Simulation summary

Q: What does r2SCAN+rVV10 give for Na3YSb2Te6 (space group C2/m, monoclinic)?
A: The Y 4d PDOS per atom integrated over occupied states is 1.8, the Sb 5s PDOS per atom integrated over occupied states is 2.0, the antimony 5s band centre (filled states only, valence band top at zero) is -8.46 eV, the Sb 5p PDOS per atom integrated over occupied states is 2.6, the Te 5s PDOS per atom integrated over occupied states is 1.8 and the tellurium 5s band centre (filled states only, valence band top at zero) is -10.63 eV.

Task: estimate the r2SCAN meta-GGA result for PdAg4Au (space group C2/m, monoclinic).
Answer: Pd 4d PDOS per atom integrated over occupied states 9.6, occupied Pd 4d band center relative to the Fermi level -2.14 eV, Ag 4d PDOS per atom integrated over occupied states 9.9, occupied Ag 4d band center relative to the Fermi level -4.60 eV, Au 5d PDOS per atom integrated over occupied states 9.8 and occupied Au 5d band center relative to the Fermi level -4.26 eV